rev-vdW-DF2 run on Sn3Si2GeN8 (space group Cm, No. 8) (remark: doubtful: it includes the strain energy of another functional's geometry) finished: energy of mixing from Sn3Ge3N8 and Sn3Si3N8 in the Imm2 structure = 17.13 meV/atom
HSE06 hybrid DFT run on LaLu2NbO7 (space group Cmcm, No. 63) finished: calculated band gap = 4.5 eV
DFT-LDA run on WSSe (space group Pnnm, No. 58), atomically thin sheet, 2L finished: ionization energy = 5.4 eV
DFT (PBEsol) run on Hf3Zr3CN5 (space group P3m1, No. 156), V_{N}^{0} defect (site 5 of 5), supercell size: 36 atoms, reference: pure elements finished: formation energy = 3.2 eV
PET-MAD-S 1.6+D3(BJ) (machine-learned potential) run on Mg2OS (space group Pmmn), Po substituting for S, 1 in 8 finished: substitution energy = 3.4 eV
r2SCAN meta-GGA run on CmCl3 (space group P63/m) finished: elastic constant C44 = 32.91 GPa, largest spin moment on one atom = 6.535 μB, Poisson's ratio (Hill average) = 0.282, longitudinal speed of sound in a polycrystal = 3.425 km/s, transverse speed of sound in a polycrystal = 1.888 km/s, elastic Debye temperature = 214.3 K
PBEsol+DMFT run on Co3Cu (space group P-6m2, No. 187) finished: largest lasting moment of a d shell in the paramagnet = 0.910 μB, largest instantaneous moment of a d shell = 1.608 μB
r2SCAN+rVV10 run on ScZrSi (space group P4/nmm, No. 129), (100) face, 16.0 Å thick film finished: work function = 3.5 eV
r2SCAN+SOC run on TaWN (space group P31m) finished: density of states within about 0.4 eV of the Fermi level = 0.419 states/eV per atom
HSE06 hybrid DFT run on LaRu2GeSi (space group I4mm, No. 107), (100) face, 4.2 Å thick film finished: work function = 4.1 eV
DFT (PBEsol) run on MgCo2P2 (space group Fmmm) finished: elastic Debye temperature = 536.6 K
vdW-DF2 run on BaCa2Br6 (space group P-31m, No. 162), (11-20) face, 7.4 Å thick film finished: electron affinity = 3.1 eV
DFT (PBEsol) run on IrCo5 (space group P-62m, No. 189), (10-10) face, 7.5 Å thick film finished: calculated band gap = 0.0 eV
r2SCAN meta-GGA run on In7P3As3Sb (space group Imm2, No. 44), S_{P} defect (site 2 of 3), substitution level 1/6 finished: lattice constant a = 4.330 Å, lattice constant b = 4.328 Å, lattice constant c = 42.60 Å, mean distance from the doped site to its 4 nearest neighbours = 2.660 Å, change in volume per atom = 1.223 %
r2SCAN meta-GGA run on PtPdNi2Si4 (space group Pm, No. 6) finished: formation energy = -0.5 eV/atom
optPBE-vdW run on Ti5VGa6 (space group Immm, No. 71), v_{Ga}^{0} defect (next to 4 Ga, 6 Ti and 2 V), supercell size: 36 atoms, reference: pure elements (remark: doubtful: it includes the strain energy of another functional's geometry) finished: formation energy = 2.1 eV
r2SCAN meta-GGA run on Tl5Br4I (space group I4/mmm, No. 139) finished: calculated smallest direct gap = 2.135 eV
PET-MAD-S 1.6+D3(BJ) (machine-learned potential) run on Cd2SeTe (space group Cm, No. 8), (010) face, 11.1 Å thick film finished: surface energy = 0.4 J/m2
HISS run on LiScSi2O6 clinopyroxene (space group C2/c, No. 15), (001) face, 5.0 Å thick film (remark: doubtful: it includes the strain energy of another functional's geometry) finished: surface energy = 1.5 J/m2
r2SCAN+D3(BJ) run on SnSb3Te6 (space group Cm), sheet, 2 layers finished: cleavage energy = 0.4 J/m2
DFT (PBEsol) run on orthorhombic LaTaO4, Pd_{Ta} defect, 25% Pd doping finished: net spin moment of the cell = 1 μB
r2SCAN meta-GGA run on MgPt2Ga (space group P63/mmc, No. 194) finished: volume = 17 Å³/atom
r2SCAN+rVV10 run on Y6Te3Se2 (space group C2/m), neutral Y vacancy (next to 3 Se and 3 Te), 33-atom cell finished: density of states within about 0.4 eV of the Fermi level = 0.589 states/eV per atom
DFT (PBEsol) run on KNaTl2O2 (space group Cm, No. 8) finished: bulk modulus = 23 GPa